First-principles data

Ru(10-15) with adsorbed CH3C(CH3)C(CH3)CH3 | r²SCAN+rVV10//rev-vdW-DF2 (remark: the same calculation in rev-vdW-DF2 missed its lab check) | adsorption energy (negative if bound) -2.31 eV | formation energy (against CH4(g) and H2(g)) 2.74 eV
the gas-phase dissociative ionization e⁻ + GeCl3(StBu) → GeCl2(StBu)⁺ + Cl + 2 e⁻ | ωB97M-V//ωB97X-D3(BJ) (remark: not checked against measurements) | thermochemical threshold energy at 0 K 11.14 eV
zinc-blende GaSb (F-43m), P on Sb's site, neutral | HSE06 | distance from P to Ga (the 4 nearest Ga) 2.45 Å | stretching force constant between P and Ga (the 4 nearest Ga) 4.6 eV/Å²
Sr (Im-3m), r2SCAN structure | HSE06 + Boltzmann transport with a constant mean free path (remark: not checked against measurements) | transverse orbital magnetoresistance Δρ/ρ (averaged over three axes, with field times mean free path at 100 T nm) 4.0 % | transverse orbital magnetoresistance Δρ/ρ (averaged over three axes, with field times mean free path at 1000 T nm) 96 % | longitudinal orbital magnetoresistance Δρ/ρ (averaged over three axes, with field times mean free path at 100 T nm) 3.7 % | longitudinal orbital magnetoresistance Δρ/ρ (averaged over three axes, with field times mean free path at 1000 T nm) 87 %
baddeleyite-type hafnium oxide, Ir_Hf center, total magnetic moment 0 μB for q = -1 and 1 μB for q = -2 | DD-r²SCAN (remark: a lower electronic state was found; one charge is never the lowest (negative U); one vibration describes it poorly; the host also self-traps holes; such barriers missed their lab check, and real ones can be far lower) | Marcus capture barrier (hole capture at charge -2) 0.66 eV
methylated amorphous SiO2 with 2.8 Si-CH3/nm² and 1.4 OH/nm² (model of SiOCH), reaction OH* + triazole → C2H2N3* + H2O (triazole = 1,2,4-triazole), 10 Pa gas pressure, 1.45 nm² cell | transition-state theory on rev-vdW-DF2//r²SCAN+rVV10 (remark: this method missed its lab check on sticking probabilities; one patch of a glass that a learned potential made; the slab may have a lower form) | Arrhenius activation energy of the reaction from the adsorbed state (250 °C) 1.46 eV | log10 of the rate constant of the reaction from the adsorbed state in s⁻¹ (250 °C) -2.0 | log10 of the reverse rate constant in s⁻¹ (250 °C) 8.7 | log10 of the reaction probability per collision (250 °C) -11.0
WSi2, step along [1-11] on the (110) surface, C11b structure, unreconstructed, one layer high, from the vicinal (2 1 -1) surface with terraces 5.9 Å wide, third lowest-energy edge termination in PBEsol at midway chemical potentials, whose least coordinated atom is W with 5 neighbours, with 1 fewer Si atom per period than the crystal and its terraces would have | LDA on rescaled PBEsol geometries (remark: such dipoles came out smaller than the few measured ones) | step dipole moment per period (positive if it lowers the work function) 0.367 D
isolated Mg⁰–Rh⁰ atom pair, lowest electronic state located, positive if the negative end points away from Rh | scalar-relativistic r²SCAN | dipole moment (1.1 Å apart) 3.10 D | dipole moment (1.2 Å apart) 1.88 D | dipole moment (1.3 Å apart) 0.40 D | dipole moment (1.4 Å apart) -0.30 D | dipole moment (1.5 Å apart) -0.51 D | dipole moment (1.6 Å apart) -0.46 D
otherwise H-passivated Si(001)-2×1 surface with rebonded SB steps, reaction SiH2I2(g) → SiH2I* + I* (dissociative adsorption) at two neighbouring rebonded atoms at a step's foot (bare Si and bare Si), 4.73 nm² surface cell | transition-state theory on rev-vdW-DF2//r²SCAN+rVV10 (remark: r2SCAN+rVV10 missed its lab check on barriers) | log10 of the rate of crossing the barrier in s⁻¹ (from the gas at 1 Torr, per free site, 800 °C) 3.8 | log10 of the rate of crossing the barrier in s⁻¹ (from the gas at 1 Torr, per free site, 1000 °C) 3.4 | log10 of the rate constant of crossing the barrier in s⁻¹ (from the adsorbed state, 400 °C) 11.8 | log10 of the rate constant of crossing the barrier in s⁻¹ (from the adsorbed state, 600 °C) 11.9 | log10 of the rate constant of crossing the barrier in s⁻¹ (from the adsorbed state, 800 °C) 12.0 | log10 of the rate constant of crossing the barrier in s⁻¹ (from the adsorbed state, 1000 °C) 12.1
gaseous Cu(acac)(SMe2), name: (acetylacetonato)(dimethyl sulfide)copper | binary-encounter-Bethe (BEB) theory on Hartree-Fock orbitals with an ωB97M-V threshold (remark: not checked against measurements; its ionization threshold is unsure; Hartree-Fock's electronic state may differ from DFT's) | peak total electron-impact ionization cross section 25.1 Å² | electron energy at the peak of the ionization cross section 88 eV
pair of bare Ru(0001) and, as its reference, amorphous SiO2 with 4.1 OH/nm², initial uptake of bis(cyclopentadienyl)ruthenium after the inhibitor acetic acid (100 Pa; a layer with a one-molecule gap in each cell wherever it stays), P_prec = 10 Pa | transition-state theory on r²SCAN+rVV10 (no better than guessing on published processes) (remark: this method missed its lab check on sticking probabilities; first steps on ideal surfaces, not a film's selectivity; one patch of a glass that a learned potential made; the slab has a lower form; this approach missed its lab check on selectivity; uptake on Ru(0001) is rough) | log10 of the uptake rate on Ru(0001) over that on SiO2 (150 °C) -3.9 | log10 of the uptake rate on Ru(0001) over that on SiO2 (250 °C) -3.1
one Li atom on free-standing monolayer 1H-WSe2 with one Se vacancy in the upper face, where it lands from above, in a periodic sheet of 80 atoms | HSE06+rVV10 on r²SCAN+rVV10 geometries | highest filled level relative to the vacuum (on the atom's side) -4.75 eV | lowest empty level relative to the vacuum (on the atom's side) -3.66 eV